First-principles data

| Crystal | Case | Theory | Remark | Result |
|---|---|---|---|---|
| amorphous oxide with a metal composition of In:Ga:Zn = 5:1:3 | O atom (bonded to 1 In, 1 Ga and 2 Zn; 2.67 Å from the defect) at interstitial H (charge -1; as a hydroxyl; nearest metals Ga at 2.4 Å, In at 2.4 Å, In at 2.7 Å, Ga at 2.9 Å and In at 2.9 Å) | LAK on r2SCAN geometries | such values missed their lab check; a learned potential made the glass; the structure isn't a minimum in HSE06; metals trap two of the electrons, and in HSE06 such forms are almost never as stable as charge +1; includes a lasting rearrangement of the glass | ¹⁷O NMR quadrupolar coupling parameter C_Q 2.91 MHz |
| indium gallium oxide (amorphous, 1 In per 2 Ga) | O atom (bonded to 2 In and 1 Ga; 2.68 Å from the defect) at an O vacancy holding one H (charge +1; as H on metal; the missing O was bonded to 4 In; nearest metals In at 2.1 Å, In at 2.2 Å, In at 2.3 Å, Ga at 3.3 Å and In at 3.6 Å) | LAK on r2SCAN geometries | such values missed their lab check; a learned potential made the glass | ¹⁷O NMR quadrupolar coupling parameter C_Q 3.74 MHz |
| gallium zinc oxide (amorphous, 1 Ga per 1 Zn) | O atom (bonded to 2 Ga and 1 Zn; 1.93 Å from the defect) at interstitial H (charge -1; as a hydroxyl; nearest metals Zn at 2.5 Å, Ga at 2.6 Å, Zn at 2.6 Å, Zn at 2.6 Å and Zn at 2.6 Å) | r2SCAN | such values missed their lab check; a learned potential made the glass; it may ionize in a larger cell; metals trap two of the electrons, and in HSE06 such forms are almost never as stable as charge +1; includes a lasting rearrangement of the glass | ¹⁷O NMR quadrupolar coupling parameter C_Q 5.18 MHz; electric field gradient asymmetry parameter 0.22 |
| amorphous InGaZnO4 of low density (5.53 g/cm³) | O atom (bonded to 2 In, 1 Ga and 1 Zn; 3.68 Å from the defect) at interstitial H (charge +1; as a hydroxyl; nearest metals Zn at 2.3 Å, Ga at 2.5 Å, In at 2.6 Å, Zn at 2.8 Å and In at 2.9 Å) | HSE06 on r2SCAN geometries | such values missed their lab check; a learned potential made the glass | ¹⁷O NMR quadrupolar coupling parameter C_Q -3.44 MHz |
| amorphous oxide with a metal composition of In:Ga:Zn = 2:1:1 | O atom (bonded to 2 In, 1 Ga and 1 Zn; 3.79 Å from the defect) at an O vacancy holding two H (charge +2; as one H on metal and a hydroxyl; the missing O was bonded to 4 In; nearest metals In at 2.0 Å, In at 2.3 Å, In at 2.4 Å, In at 2.7 Å and In at 3.6 Å) | r2SCAN | such values missed their lab check; a learned potential made the glass | ¹⁷O NMR quadrupolar coupling parameter C_Q 2.77 MHz; electric field gradient asymmetry parameter 0.69 |
| amorphous In-Ga-Zn oxide (In:Ga:Zn = 2:1:3) | O atom (bonded to 2 In, 1 Ga and 1 Zn; 2.94 Å from the defect) at an O vacancy holding one H (charge -1; as H on metal; the missing O was bonded to 1 In, 1 Ga and 2 Zn; nearest metals In at 1.9 Å, Ga at 1.9 Å, Zn at 2.4 Å, Zn at 2.4 Å and Zn at 3.4 Å) | HSE06 on r2SCAN geometries | such values missed their lab check; a learned potential made the glass; it may ionize in a larger cell; metals trap two of the electrons, and in HSE06 such forms are almost never as stable as charge +1 | ¹⁷O NMR quadrupolar coupling parameter C_Q 2.69 MHz |
| indium zinc oxide (amorphous, 1 In per 3 Zn) | O atom (bonded to 4 Zn; 3.74 Å from the defect) at interstitial H (charge +1; as a hydroxyl; nearest metals Zn at 2.3 Å, Zn at 2.3 Å, Zn at 2.5 Å, Zn at 2.5 Å and In at 2.6 Å) | r2SCAN | such values missed their lab check; a learned potential made the glass | ¹⁷O NMR quadrupolar coupling parameter C_Q 1.78 MHz; electric field gradient asymmetry parameter 0.86 |
| gallium zinc oxide (amorphous, 1 Ga per 2 Zn) | O atom (bonded to 1 Ga and 3 Zn; 3.59 Å from the defect) at an O vacancy holding two H (charge +2; as one H on metal and a hydroxyl; the missing O was bonded to 1 Ga and 3 Zn; nearest metals Ga at 1.9 Å, Zn at 1.9 Å, Zn at 2.1 Å, Zn at 2.8 Å and Zn at 3.3 Å) | LAK on r2SCAN geometries | such values missed their lab check; a learned potential made the glass | ¹⁷O NMR quadrupolar coupling parameter C_Q -2.01 MHz |
| indium gallium oxide (amorphous, 1 In per 5 Ga) | O atom (bonded to 3 Ga at 1.84 to 2.24 Å), defect-free quenched configuration #2 | HSE06 on r2SCAN geometries | such values missed their lab check; a learned potential made the glass | ¹⁷O NMR quadrupolar coupling parameter C_Q 5.09 MHz |
| amorphous oxide with a metal composition of In:Ga:Zn = 1:3:6 | O atom (bonded to 1 In and 2 Zn; 2.76 Å from the defect) at an O vacancy holding one H (charge -1; as H on metal; the missing O was bonded to 1 In, 2 Ga and 1 Zn; nearest metals Ga at 1.7 Å, Ga at 1.7 Å, Zn at 1.9 Å, In at 2.6 Å and Ga at 3.2 Å) | LAK on r2SCAN geometries | such values missed their lab check; a learned potential made the glass; metals trap two of the electrons, and in HSE06 such forms are almost never as stable as charge +1 | ¹⁷O NMR quadrupolar coupling parameter C_Q 5.35 MHz |
| amorphous oxide with a metal composition of In:Ga:Zn = 2:2:1 | O atom (bonded to 1 In, 1 Ga and 2 Zn at 1.81 to 2.44 Å), defect-free quenched configuration #6 | LAK on r2SCAN geometries | such values missed their lab check; a learned potential made the glass | ¹⁷O NMR quadrupolar coupling parameter C_Q 2.78 MHz |
| indium zinc oxide (amorphous, 2 In per 1 Zn) | O atom (bonded to 2 In and 2 Zn; 2.62 Å from the defect) at interstitial H (charge -1; as H on metal; nearest metals In at 1.9 Å, In at 1.9 Å, In at 3.0 Å, In at 3.1 Å and In at 3.4 Å) | r2SCAN | such values missed their lab check; a learned potential made the glass; the structure isn't a minimum in HSE06; usually not the lowest form at this charge | ¹⁷O NMR quadrupolar coupling parameter C_Q -2.69 MHz; electric field gradient asymmetry parameter 0.40 |
| amorphous oxide with a metal composition of In:Ga:Zn = 3:1:2 | O atom (bonded to 2 In, 1 Ga and 1 Zn at 1.83 to 2.49 Å), defect-free quenched configuration #3 | r2SCAN with semicore states | such values missed their lab check; a learned potential made the glass | ¹⁷O NMR quadrupolar coupling parameter C_Q 3.50 MHz |
| amorphous In-Ga-Zn oxide (In:Ga:Zn = 5:1:6) | O atom (bonded to 3 In and 1 Zn; to 3 In without the defect; 3.92 Å from the defect) at interstitial H (charge -1; as a hydroxyl; nearest metals Zn at 2.4 Å, Zn at 2.5 Å, In at 2.7 Å, Zn at 2.9 Å and Zn at 3.3 Å) | LAK on r2SCAN geometries | such values missed their lab check; a learned potential made the glass; it may ionize in a larger cell; metals trap two of the electrons, and in HSE06 such forms are almost never as stable as charge +1 | ¹⁷O NMR quadrupolar coupling parameter C_Q 1.99 MHz |
| amorphous oxide with a metal composition of In:Ga:Zn = 1:3:2 | O atom (bonded to 1 In and 2 Ga; 2.89 Å from the defect) at interstitial H (charge -1; as H on metal; nearest metals Ga at 1.5 Å, Zn at 2.6 Å, Ga at 3.0 Å, Ga at 3.0 Å and Ga at 3.1 Å) | LAK on r2SCAN geometries | such values missed their lab check; a learned potential made the glass; usually not the lowest form at this charge | ¹⁷O NMR quadrupolar coupling parameter C_Q 4.47 MHz |
| amorphous oxide with a metal composition of In:Ga:Zn = 1:1:2 | O atom (bonded to 1 Ga and 2 Zn; 2.71 Å from the defect) at an O vacancy holding one H (charge +1; as H on metal; the missing O was bonded to 1 In, 1 Ga and 2 Zn; nearest metals Zn at 1.9 Å, Ga at 1.9 Å, In at 2.2 Å, Zn at 2.4 Å and In at 3.4 Å) | HSE06 on r2SCAN geometries | such values missed their lab check; a learned potential made the glass | ¹⁷O NMR quadrupolar coupling parameter C_Q 3.92 MHz |
| indium zinc oxide (amorphous, 5 In per 1 Zn) | O atom (bonded to 2 In and 2 Zn at 1.98 to 2.34 Å), defect-free quenched configuration #1 | HSE06 on r2SCAN geometries | such values missed their lab check; a learned potential made the glass | ¹⁷O NMR quadrupolar coupling parameter C_Q 3.03 MHz |
| amorphous In₂O₃ | O atom (bonded to 4 In at 2.12 to 2.25 Å), defect-free quenched configuration #4 | HSE06 on r2SCAN geometries | such values missed their lab check; a learned potential made the glass | ¹⁷O NMR quadrupolar coupling parameter C_Q 2.11 MHz |
| amorphous In-Ga oxide (In:Ga = 3:1) | O atom (bonded to 2 In and 1 Ga; 2.40 Å from the defect) at interstitial H (charge -1; as H on metal; nearest metals In at 1.8 Å, In at 2.0 Å, Ga at 2.8 Å, In at 3.0 Å and Ga at 3.1 Å) | LAK on r2SCAN geometries | such values missed their lab check; a learned potential made the glass; usually not the lowest form at this charge | ¹⁷O NMR quadrupolar coupling parameter C_Q -3.37 MHz |
| indium gallium oxide (amorphous, 1 In per 1 Ga) | O atom (bonded to 3 In; 2.71 Å from the defect) at an O vacancy holding one H (charge -1; as H on metal; the missing O was bonded to 4 In; nearest metals In at 2.1 Å, In at 2.3 Å, In at 2.3 Å, In at 2.6 Å and Ga at 3.1 Å) | HSE06 on r2SCAN geometries | such values missed their lab check; a learned potential made the glass; it may ionize in a larger cell; metals trap two of the electrons, and in HSE06 such forms are almost never as stable as charge +1 | ¹⁷O NMR quadrupolar coupling parameter C_Q 5.27 MHz |
| amorphous oxide with a metal composition of In:Ga:Zn = 1:1:4 | O atom (neighbours Ga at 1.83 Å (which has 3 O), Zn at 1.99 Å (5 O), Zn at 2.07 Å (4 O), Zn at 2.14 Å (5 O); 2.78 Å from the defect) at interstitial H (charge -1; as H on metal; nearest metals Ga at 1.6 Å, Zn at 2.6 Å, Zn at 2.9 Å, Zn at 3.0 Å and Zn at 3.0 Å) | r2SCAN | such values missed their lab check; a learned potential made the glass; usually not the lowest form at this charge | ¹⁷O NMR quadrupolar coupling parameter C_Q -3.77 MHz; electric field gradient asymmetry parameter 0.61 |
| amorphous oxide with a metal composition of In:Ga:Zn = 10:1:1 | O atom (bonded to 4 In; 3.19 Å from the defect) at an O vacancy holding two H (charge +2; as one H on metal and a hydroxyl; the missing O was bonded to 2 In, 1 Ga and 1 Zn; nearest metals In at 2.1 Å, Zn at 2.2 Å, In at 2.2 Å, Ga at 2.4 Å and Ga at 3.7 Å) | r2SCAN | such values missed their lab check; a learned potential made the glass | ¹⁷O NMR quadrupolar coupling parameter C_Q -3.02 MHz; electric field gradient asymmetry parameter 0.40 |
| amorphous oxide with a metal composition of In:Ga:Zn = 1:4:1 | O atom (bonded to 1 In, 2 Ga and 1 Zn; 2.81 Å from the defect) at interstitial H (charge -1; as a hydroxyl; nearest metals Ga at 2.4 Å, Ga at 2.5 Å, In at 2.6 Å, Ga at 2.7 Å and In at 2.9 Å) | LAK on r2SCAN geometries | such values missed their lab check; a learned potential made the glass; metals trap two of the electrons, and in HSE06 such forms are almost never as stable as charge +1; includes a lasting rearrangement of the glass; the sign means little, as η is near 1 | ¹⁷O NMR quadrupolar coupling parameter C_Q 3.10 MHz |
| amorphous oxide with a metal composition of In:Ga:Zn = 1:2:1 | O atom (bonded to 1 In, 1 Ga and 1 Zn; 3.33 Å from the defect) at an O vacancy (charge 0; the missing O was bonded to 1 In, 2 Ga and 1 Zn; nearest metals Ga at 1.6 Å, In at 1.7 Å, Ga at 2.1 Å, Zn at 2.5 Å and Zn at 3.6 Å) | r2SCAN | such values missed their lab check; a learned potential made the glass | ¹⁷O NMR quadrupolar coupling parameter C_Q 4.61 MHz; electric field gradient asymmetry parameter 0.44 |